With HSE06 hybrid DFT, we obtain for Cs2CeCl6 (Fm-3m) a calculated smallest direct gap of 3.513 eV.
With r2SCAN meta-GGA, we obtain for Mg substituting for Sn in Ag6SnSb (P4/mmm) (1 in 4) (remark: doubtful) a substitution energy of -0.47 eV.
With r2SCAN meta-GGA, we obtain for SnZn3Ca4(10-10) (R-3m, #166) (film 7.5 angstroms in thickness) a mean distance to the nearest neighbour of 3.089 Å, a distance between the film's outermost nuclei of 6.432 Å and a shortest distance between two atoms of 2.965 Å.
Calculations on the (101) surface of Sc5Au4In (P4/mmm) (13.2 Å film) with r2SCAN meta-GGA yield a mean distance to the nearest neighbour of 2.847 Å, a distance between the film's outermost nuclei of 12.26 Å and a shortest distance between two atoms of 2.723 Å.
With PBEsol+DMFT, we obtain for RuCaO4 (I41, #80) a largest lasting moment of a d shell in the paramagnet of 1.270 μB and a largest instantaneous moment of a d shell of 1.954 μB.
With DFT (PBEsol), we obtain for neutral antisite cobalt on the boron sublattice (9-fold site) in Co4B3 (C2/c, #15) (calculated in a cell of 42 atoms) a density of states within about 0.4 eV of the Fermi level of 1.006 states/eV per atom, a spin polarisation near the Fermi level of -23.63 %, a net spin moment of the cell of 9.33 μB and a largest spin moment on one atom of 0.987 μB.
With r2SCAN meta-GGA, we obtain for neutral antisite selenium on the silver sublattice in Au2AgCsSe2 (C2/m, #12) (calculated in a cell of 36 atoms) a net spin moment of the cell of 0.915 μB and a largest spin moment on one atom of 0.268 μB.
Calculations on neutral antisite arsenic on the gallium sublattice (site 2 of 3) in Ga3P2As (Cc, #9) (calculated in a cell of 36 atoms) with WC yield a calculated widest gap near the Fermi level of 0.297 eV and a calculated gap between filled and empty levels of 0.287 eV.
With HSE06 hybrid DFT, we obtain for As substituting for Si in Cu2CdSiS4 (Pmn21) (1 in 4) a lattice constant a of 7.670 Å, a lattice constant b of 6.562 Å, a lattice constant c of 6.304 Å, a mean distance from the doped site to its 4 nearest neighbours of 2.338 Å and a change in volume per atom of 1.748 %.
Calculations on neutral antisite yttrium on the indium sublattice in InScY2O (P4/mmm, #123) (calculated in a cell of 30 atoms) with MS0 yield a density of states within about 0.4 eV of the Fermi level of 0.741 states/eV per atom.
With MS1, we obtain for a sulfur substitutional on nitrogen (3-fold site) in Hf3N2O3 (Cmc21, #36) (1/8 substitution) (remark: doubtful: it includes the strain energy of another functional's geometry) a substitution energy of 2.10 eV.
Calculations on the (001) facet of hafnium monoboride (HfB) (Cmcm, #63) (film 11.2 angstroms in thickness) with HSEsol (remark: doubtful: it includes the strain energy of another functional's geometry) yield a surface energy of 3.09 J/m².
With r2SCAN+rVV10, we obtain for a neutral Pb interstitial in Pb6SSe3Te2 (C2/m) (36-atom cell, from the pure elements) (remark: doubtful) a formation energy of 2.35 eV.
With r2SCAN meta-GGA, we obtain for Pt4Ta3HfSi4 (Pm, #6) a formation energy of -0.85 eV per atom.
With r2SCAN meta-GGA, we obtain for SnPt4 (Imma, #74) a volume of 16.5 Å³ per atom.
With HISS, we obtain for AlInAsSb(100) (Pmmn, #59) (film 22.5 angstroms in thickness) a calculated band gap of 0.00 eV.
Calculations on Bi2GeO5 (Cmc21) with DFT (PBEsol) yield a median energy of the optical transitions of 6.505 eV.
With DFT (PBEsol), we obtain for a platinum substitutional on zirconium (4-fold site) in Zr3GeO8 (I-42m, #121) (1/12 substitution) a substitution energy of 10.22 eV.
Calculations on the (11-20) surface of Ba3Sr (P-6m2) (4.3 Å film) with HSE06 hybrid DFT yield a density of states within about 0.2 eV of the Fermi level of 1.753 states/eV per atom.
Calculations on a neutral sodium-site vacancy (site 2 of 2) in TlLiNa2Cl6 (R3, #146) (40-atom cell, μi = μi(pure element)) with MACE-MPA-0 (machine-learned potential) yield a formation energy of 3.68 eV.
Calculations on FeBaTeO6(11-20) (P312, #149) (film 5.1 angstroms in thickness) with HSE06 hybrid DFT yield an electron affinity of 4.81 eV.
Calculations on Ni4PdSc5(110) (P4/mmm, #123) (film 4.5 angstroms in thickness) with r2SCAN+rVV10 yield a density of states within about 0.2 eV of the Fermi level of 0.759 states/eV per atom.
With r2SCAN+D4, we obtain for an aluminum substitutional on zinc in cubic zinc peroxide (1/16 substitution) a net spin moment of the cell of 1 μB and a largest spin moment on one atom of 0.061 μB.
With DFT (PBEsol), we obtain for a (11-20) film of Sc4Pt2CuZn (about 9 Å thick ({110} on the underlying cubic axes), with Au for the outermost Cu) a calculated band gap of 0.00 eV.
Calculations on T′-La2CuO4 (I4/mmm) with WC (remark: doubtful: the average over energy may be far from the value at the Fermi level itself, and can even change the other way) yield a density of states within about 0.4 eV of the Fermi level of 0.400 states/eV per atom.
Calculations on Ba2AuGa3Ge4 (P-4m2) with rev-vdW-DF2 yield a density of states within about 0.4 eV of the Fermi level of 0.342 states/eV per atom.
Calculations on a film, in (100) orientation, of PtLa3Te2 (~9 Å thick, indexed on the ordered crystal's axes) with HSE06 hybrid DFT (remark: doubtful: this k-mesh is coarse for a metal) yield a work function of 2.97 eV.
With r2SCAN+SOC, we obtain for GaHf2N(10-10) (P63/mmc, #194) (film 5.5 angstroms in thickness) (remark: doubtful: it includes the strain energy of another functional's geometry) a surface energy of 2.14 J/m².
With DFT (PBEsol), we obtain for IrNaRb2Cl6 (P-3m1, #164) a bulk modulus of 10 GPa.
With HSE06 hybrid DFT, we obtain for molybdenum monoarsenide (MoAs) (P-6m2, #187) a density of states within about 0.2 eV of the Fermi level of 0.323 states/eV per atom and a mean Fermi velocity of 7.130 10⁵ m/s.
With r2SCAN+rVV10, we obtain for a neutral strontium-site vacancy in CrAgSrSe3 (P21/m, #11) (calculated in a cell of 24 atoms) (remark: doubtful: the moment doesn't fit the electron count, so bands are partly filled on this k-mesh) a net spin moment of the cell of 10.9 μB and a largest spin moment on one atom of 3.099 μB.
Calculations on a mercury substitutional on thallium in TaTl3S4 (I-43m, #217) (1/12 substitution) with r2SCAN meta-GGA yield a lattice constant a of 7.715 Å, a mean distance from the doped site to its 4 nearest neighbours of 2.995 Å and a change in volume per atom of -1.262 %.